Simulation summary

Task: estimate the AM05 result for Mg₃Cd₃HfO₈ (C2/m, monoclinic).
Answer: energy of mixing from Mg6HfO8 and Cd6HfO8 in the Fm-3m structure 55.58 meV/atom